{"formula": "Ti3V2N4", "sg": "C2/m", "xc": "LDA", "remark": "doubtful: it includes the strain energy of another functional's geometry", "energy of formation [eV per atom]": -1.90}
{"formula": "IrHf2Si2", "sg": "P4/mbm, No. 127", "case": "+3% shear strain between [100] and [001]", "xc": "r²SCAN", "density of states within about 0.2 eV of the Fermi level [states/eV per atom]": 0.377, "energy relative to the unstrained cell [meV/atom]": 6.050, "shear stress [GPa]": 3.966}
{"formula": "Sc3As2Se", "sg": "P63/mmc, No. 194", "xc": "GGA-PBEsol", "volume [Å³ per atom]": 20.0}
{"formula": "CoTi3Hf3SeS", "sg": "P-6, No. 174", "case": "+1.6% biaxial strain in the (0001) plane, other dimensions held", "xc": "r²SCAN", "density of states within about 0.2 eV of the Fermi level [states/eV per atom]": 0.565, "energy relative to the unstrained cell [meV/atom]": 8.598, "mean in-plane stress, positive in tension [GPa]": 4.949}
{"formula": "C10H5ClO3", "sg": "P-1, No. 2", "xc": "optB88-vdW", "mean electron mass [electron masses]": 6.30}
{"formula": "Ga2PdPt3Y2", "sg": "P3m1, No. 156", "xc": "MACE-MPA-0 (machine-learned potential)", "shear modulus (Hill average) [GPa]": 46.23, "Young's modulus (Hill average) [GPa]": 122.4, "elastic constant C11 [GPa]": 183.4, "elastic constant C12 [GPa]": 106.3, "elastic constant C13 [GPa]": 70.54, "elastic constant C33 [GPa]": 184.6}
{"formula": "Fe2MnTa3", "sg": "P4/mmm, No. 123", "xc": "LDA (VWN)", "computed band gap [eV]": 0.00}
{"formula": "C6H4Br2O2S", "sg": "Pc", "xc": "HSE06+D3", "computed smallest direct gap [eV]": 4.254}
{"formula": "SnSc8Ge3N2", "sg": "Amm2, No. 38", "xc": "GGA-PBEsol", "density of states within about 0.4 eV of the Fermi level [states/eV per atom]": 0.642}
{"formula": "Hg3Mg2Se5", "sg": "I-4m2, No. 119", "xc": "HSE", "computed smallest direct gap [eV]": 1.095, "median energy of the optical transitions [eV]": 4.926}
{"formula": "PdPtFe4", "sg": "F-43m, No. 216", "xc": "GGA-PBEsol", "lowest optical phonon at the zone centre (negative if imaginary) [cm⁻¹]": 130.6}
{"formula": "CS2", "sg": "P42/mnm", "xc": "HISS", "computed smallest direct gap [eV]": 4.430}
{"formula": "Mg2WO5", "sg": "Cmcm", "xc": "r²SCAN", "lattice constant a [Å]": 3.813, "lattice constant b [Å]": 10.04, "lattice constant c [Å]": 10.00, "density [g/cm³]": 5.420, "mean distance to the nearest neighbour [Å]": 1.929, "measured": "Mg2WO5 (monoclinic): density 5.6 g/cm³"}
{"formula": "dolomite (MgCaC2O6)", "case": "-0.8% uniaxial strain along [11-20]", "xc": "HSE", "remark": "doubtful", "hole mass (harmonic mean over directions) [m_e]": 3.793}
{"formula": "Zn12MoCr2", "sg": "I4/m, No. 87", "case": "on the lattice of Cr2MoAu12", "xc": "MVS", "remark": "doubtful: the average over energy may be far from the value at the Fermi level itself, and can even change the other way", "density of states within about 0.4 eV of the Fermi level [states/eV per atom]": 0.467}
{"formula": "Li3NaK8Sb4", "sg": "Imm2, No. 44", "xc": "r²SCAN", "density [g/cm³]": 2.495, "mean distance to the nearest neighbour [Å]": 3.322, "lattice constant a [Å]": 5.383, "lattice constant b [Å]": 22.41, "lattice constant c [Å]": 9.307, "mean distance from the Sb site to its first shell of neighbours [Å]": 3.319}